Calculated properties

According to HSE06 ΔSCF on r2SCAN+rVV10 geometries, a surface Al atom (bonded to 2 F and O, and to 2 F of the adsorbate; 0.9 Å below the adsorbate-free surface's top heavy atom) beside reacted NF3 (split into NO (with O from the slab, with no bond to the surface) and 3 × F (on Al)) on amorphous Al2O3 with 7.2 F per nm² (coverage 0.90 per nm²) (remark: its lab check passed, but had no case like this; one small patch, and a learned potential made the glass; the surface is metastable, as it has a lower form; other products may be lower) has an EB(Al 2p3/2) − EB(substrate Al 2p3/2) of 0.85 eV.